Calculated properties

Formula; Symmetry; System; Theory; Remark; Classical barrier for electron capture at charge state 0 (configuration-coordinate diagram) [eV]
diamond cubic silicon; Fd-3m, no. 227; Ir substitutional (Ir_Si), net magnetization 1 μB (q = 0), 0 μB (q = -1); DD-r2SCAN; "from an extrapolated curve; such barriers missed their lab check, and real ones can be far lower"; 0.00